Simulation summary

At the r2SCAN level, a Zn atom (bonded to 4 O; 3.38 Å from the defect) at an O vacancy holding two H (charge +2; as one H on metal and a hydroxyl; the missing O was bonded to 2 In and 1 Zn; nearest metals In at 2.1 Å, In at 2.1 Å, Zn at 2.6 Å, Zn at 3.6 Å and Zn at 3.6 Å) in amorphous InGaZnO4 of low density (5.53 g/cm³) (remark: not checked against measurements; a learned potential made the glass; without the cell's charged background, about 0.2 eV higher per unit of positive charge; with the core hole its sign may differ) shows an initial-state zinc 1s core-electron binding energy minus its mean value in the film without defects of -0.27 eV and an initial-state ΔBE(Zn 1s) vs. the same atom without the defect of 0.06 eV.

According to r2SCAN, a Zn atom (neighbours O at 1.92, 2.00 and 2.06 Å; H at 1.65 Å; nearest metal Zn at 2.81 Å; 1.65 Å from the defect) at an O vacancy holding one H (charge +1; as H on metal; the missing O was bonded to 1 In and 2 Zn; nearest metals Zn at 1.8 Å, In at 2.0 Å, Zn at 2.8 Å, Zn at 2.9 Å and Zn at 3.0 Å) in amorphous In-Ga-Zn oxide (In:Ga:Zn = 1:1:2) (remark: not checked against measurements; a learned potential made the glass; without the cell's charged background, about 0.2 eV higher per unit of positive charge; with the core hole its sign may differ) has an initial-state zinc 1s core-electron binding energy minus its mean value in the film without defects of 0.87 eV and an initial-state ΔBE(Zn 1s) vs. the same atom without the defect of 0.65 eV.

At the r2SCAN level, a Zn atom (bonded to 4 O; 3.17 Å from the defect) at an O vacancy (charge +2; the missing O was bonded to 1 Ga and 3 Zn; nearest metals Zn at 2.1 Å, Zn at 2.4 Å, Ga at 2.5 Å, Ga at 2.9 Å and Zn at 3.2 Å) in amorphous phase of In-Ga-Zn-O with 1:3:6 cation stoichiometry (remark: not checked against measurements; a learned potential made the glass; the structure isn't a minimum in HSE06; includes a lasting rearrangement of the glass; without the cell's charged background, about 0.2 eV higher per unit of positive charge; with the core hole its sign may differ) shows an initial-state zinc 1s core-electron binding energy minus its mean value in the film without defects of 0.05 eV and an initial-state ΔBE(Zn 1s) vs. the same atom without the defect of -0.34 eV.